{"compound": "aqueous reaction Si(NHSiH3)2(NH2)-NH2 + F⁻ + NH4⁺ (Si–N cleavage, silicon nitride cluster model)", "system": "1 M pre-complexed etchant, +3 explicit H2O, associative route", "method": "r2SCAN-D4/SMD//B3LYP-D4", "remark": "this method missed its lab check", "ΔG_RC relative to isolated reactants (T = 25 °C) [kJ mol⁻¹]": 13.6, "ΔG of TS1 for Si-F bond formation at 25 °C with respect to the separate reactants [kJ mol⁻¹]": 41.8, "G_rel of the 1st intermediate (adduct, T = 25 °C, referenced to separated reactants) [kJ mol⁻¹]": -16.0, "second-intermediate free energy referenced to the free reactants (adduct, 25 °C) [kJ mol⁻¹]": -18.2, "Gibbs free energy of TS2 (Si–N bond cleavage) relative to the separated reactants at 25 °C [kJ mol⁻¹]": 9.0, "product-complex free energy at 25 °C, referenced to the free reactants [kJ mol⁻¹]": -60.4}
{"compound": "oxidation of the Si-Si bond in the silicon cluster model Si(SiH3)(OH)2-SiH3 by Br2 in aqueous solution", "system": "one-step oxidation, [etchant] = 1 M, 3 extra explicit H2O", "method": "LC-ωPBE-D3(BJ)/SMD//B3LYP-D4", "remark": "this method missed its lab check", "ΔG_RC relative to isolated reactants (T = 25 °C) [kJ mol⁻¹]": 22.1, "relative Gibbs energy of the TS referenced to separated reactants (2 Si-Br bonds formed, Si-Si bond broken, Br-Br bond broken, 25 °C) [kJ mol⁻¹]": 79.1, "product-complex free energy at 25 °C, referenced to the free reactants [kJ mol⁻¹]": -331.9}
{"compound": "B(NH2)(OH)–NHB(NH2)2 cluster model of boron nitride with its B–N bond cleaved by H3PO4 in aqueous solution", "system": "3 extra explicit H2O, [etchant] = 1 M, associative pathway", "method": "LC-ωPBE-D3(BJ)/SMD//B3LYP-D4", "remark": "this method missed its lab check", "ΔG_RC relative to isolated reactants (T = 25 °C) [kJ mol⁻¹]": -0.4, "G(TS1) − G(separated reactants) for B–O bond formation with H transfer at 25 °C [kJ mol⁻¹]": 24.2, "G_rel of the 1st intermediate (adduct, T = 25 °C, referenced to separated reactants) [kJ mol⁻¹]": -31.8, "Gibbs free energy of TS2 (2 H transfers) relative to the separated reactants at 25 °C [kJ mol⁻¹]": -12.4, "second-intermediate free energy referenced to the free reactants (adduct, 25 °C) [kJ mol⁻¹]": -47.7, "G_rel of the 3rd TS (B-N bond-breaking step, T = 25 °C, zero at isolated reactants) [kJ mol⁻¹]": 6.7}
{"compound": "aqueous HF-assisted H2O2 oxidation of the Ge-H bond of GeH2(GeH3)-H, a cluster model for germanium", "system": "concerted oxidation pathway, 3 extra explicit waters, 1 mol L⁻¹ pre-associated etchant", "method": "PBE0-D3(BJ)/SMD//B3LYP-D4", "remark": "this method missed its lab check", "ΔG_RC relative to isolated reactants (T = 25 °C) [kJ mol⁻¹]": 19.1, "activation Gibbs energy ΔG‡ with respect to separated reactants, Ge–O and H–O bonds forming, Ge–H and O–O bonds breaking, H transfer, 25 °C [kJ mol⁻¹]": 120.0, "product-complex free energy at 25 °C, referenced to the free reactants [kJ mol⁻¹]": -343.2}